With r²SCAN+rVV10, we obtain for Ba4LaO5 in I4 a least plasma energy over polarisations of 2.77 eV, a ratio of the second-greatest to the greatest of the three principal plasma energies of 0.89, a share of sunlight that a flat surface absorbs of 64 %, a transmittance of daylight through a film 10 nm thick of 98 %, a plasmonic quality −ε1/ε2 at 633 nm of 0.00 and a reflectance at 633 nm of 1 %.